zinc blende AlN doped with Hf on 18.8% of cation sites, charge-compensated by cation vacancies on 6.25% of cation sites, stress-free, one quasi-random Al36Hf9N48 cell | r²SCAN+rVV10 (remark: not checked against measurements) | total energy relative to the wurtzite structure: 92.7 meV per formula unit
the reaction SiCH2CHCH2* → CH2CHCH2* + Si* on Si-terminated MnP-type RhSi(011) (axes b < a < c) | rev-vdW-DF2 (remark: this method missed its lab check; no saddle was found on the path) | peak energy of the proposed reaction pathway with respect to the adsorbed reactant: 0.28 eV
gas-phase dissociative electron attachment e⁻ + SeH(OEt) → Se(OEt)⁻ + H | PBE0-D3(BJ)//ωB97X-D3(BJ) (remark: not checked against measurements) | thermodynamic threshold (T = 0 K): 1.11 eV
Nb$_2$SnC MAX phase (P6$_3$/mmc), r2SCAN structure | r²SCAN+SOC | (ρ₀λ)_a, constant mean free path: 9.81 ×10⁻¹⁶ Ω m² | product of bulk resistivity and electron mean free path for current along c, with constant mean free path: 18.9 ×10⁻¹⁶ Ω m² | product of bulk resistivity and electron mean free path ρ$_{0λ}$ (constant λ, conductivity averaged over directions): 11.7 ×10⁻¹⁶ Ω m²
InGaZnO$_4$ (amorphous, low density, 5.53 g/cm³), O atom (bonded to 1 In, 1 Ga and 1 Zn; 3.16 Å from the defect) at interstitial H (charge -1; as H on metal; nearest metals Zn at 1.7 Å, In at 1.9 Å, Ga at 3.1 Å, Ga at 3.4 Å and Zn at 3.4 Å) | r²SCAN (remark: not checked against measurements; a learned potential made the glass; usually not the lowest form at this charge; without the cell's charged background, about 0.2 eV higher per unit of positive charge; with the core hole its sign may differ) | initial-state O 1s core-level binding energy shift relative to the O average in the defect-free film: -0.14 eV | initial-state oxygen 1s core-electron binding energy minus that of the same atom without the defect: -0.06 eV
CNH2 adsorbed on Co(0001) | rev-vdW-DF2 (remark: this method missed its lab check) | formation energy referenced to gas-phase CH$_4$, NH$_3$ and H$_2$: 1.02 eV
single Mn adatom at a close-packed step on the Cu(100) surface | r²SCAN+rVV10 | total-energy difference, adatom at the base of the step minus adatom on the terrace: -0.525 eV
a-Al$_2$O$_3$ with a surface OH coverage of 7.2 per nm², Mo(CO)6 adsorbed on a full inhibitor layer of pivalic acid (bound by tBuCOOH + OH* → C5H9O2* + H2O; 3.6 per nm²), 1.11 nm² cell, gas at 10 Pa | transition-state theory on ωB97M-V//r²SCAN+rVV10 (remark: not checked against measurements; one patch of a glass that a learned potential made; the slab has a lower form; with estimated vibrations) | log10(equilibrium coverage) of the molecularly adsorbed species at 250 °C, as a fraction of sites and with reactions neglected: -9.4